Q: What does DD-PBE0 on HSE06 geometries give for the Al_B–B_N pair in hexagonal boron nitride (at the measured lattice, charge +1, spin 1/2, about Cs symmetry, nucleus: B with 2 N at 1.40 to 1.46 Å and 1 B at 1.60 Å, 1.6 Å from the atom with the most spin, mean of 2 alike)?
A: The isotropic ¹¹B hyperfine coupling a is -20.5 MHz, the axial ¹¹B hyperfine coupling b (A∥ = a + 2b) is 2.49 MHz, the quadrupole coupling eQVzz/h of ¹¹B is 3.93 MHz and the net spin on the atom (in its Voronoi cell) is 0.030 electrons.